DFT results

We ran r2SCAN+rVV10 on the etch step (*Si)Si(OH)3 + H2O(g) + H2O(g) → *SiH + H2O(g) + Si(OH)4(g) (H2O breaking the last Si-Si back bond, with a second H2O as the proton's relay; once the site has reacted with 2 H2O) on H/Si0.5Ge0.5(100)-(2×1) at a coverage of one H on each dimer atom (Si site with initial bond lengths Si–O 1.63, 1.64, 1.65 Å and Si–Si 2.36 Å, 2.36 Å bond cleaved, 1.22 nm² cell) (remark: may include the relief of strain in an etched pit; one random arrangement of the alloy) and found that its new Si-H bond length in the product is 1.49 angstrom. We ran r2SCAN+rVV10 on the etch step (*NH)(*O)2SiF + H(g) → (*O)2SiHF + *NH• (H• breaking the Si-N back bond, from the Si side; NH in place of one of the site's O neighbours) on silanol-terminated alpha-cristobalite SiO2 (101) surface, 4.9 OH nm⁻², all single silanols (in-plane supercell area: 1.63 nm2) (remark: the product is barely a minimum) and found that its new Si–H bond length in the product is 1.47 angstrom. When the etch step (*Si)2(*SiH)SiH + H(g) → (*Si)(*SiH)SiH2 + *Si (H• breaking the Si-Si back bond; doped with As; As in place of a subsurface Si, two bonds from the site) on Si(100)-(2×1), with one H on each dimer atom (1.18 nm² cell) is calculated with r2SCAN+rVV10 (remark: for very heavy doping, and the dopant's effect is uncertain by about 0.1 eV), the new Si-H bond length in the product is 1.53 angstrom.